{"formula": "diamond cubic Si", "sg": "Fd-3m", "case": "C on Si's site next to interstitial Fe, net spin 3 μB at charge +1 and 2 μB at charge 0, in a metastable form at charge +1", "xc": "r2SCAN", "remark": "the pair isn't bound at some charges; such barriers missed their lab check, and real ones can be far lower", "Marcus capture barrier (electron capture at charge +1) [eV]": 0.71, "Marcus capture barrier (hole capture at charge 0) [eV]": 0.01}
{"formula": "monoclinic HfO2", "sg": "P21/c", "case": "Sr on Hf's site next to interstitial Li, net spin 0 μB at charge +1 and 1 μB at charge 0", "xc": "HSE06", "remark": "one charge is never the lowest (negative U); the carrier changes its orbital on the way; one vibration describes it poorly; the host also self-traps holes; from an extrapolated curve; such barriers missed their lab check, and real ones can be far lower", "Marcus capture barrier (hole capture at charge 0) [eV]": 0.33}
{"formula": "m-zirconia", "case": "Bi-for-Zr substitution, spin magnetic moments of 0 and 1 μB in charge states +1 and 0, respectively", "xc": "HSE06", "remark": "one charge is never the lowest (negative U); such barriers missed their lab check, and real ones can be far lower", "Marcus capture barrier (electron capture at charge +1) [eV]": 1.02}
{"formula": "β-gallium oxide", "sg": "C2/m", "case": "Al-for-Ga substitution neighboring the O vacancy, O site with 3 Ga neighbours at a mean 1.91 Å and Ga site with 6 O neighbours at a mean 2.00 Å, magnetic moment 1 μ_B at q = +1 and 0 μ_B at q = 0, metastable configuration at q = 0", "xc": "r2SCAN", "remark": "one charge is never the lowest (negative U); the pair isn't bound at some charges; the host also self-traps holes; such barriers missed their lab check, and real ones can be far lower", "Marcus capture barrier (hole capture at charge 0) [eV]": 0.06}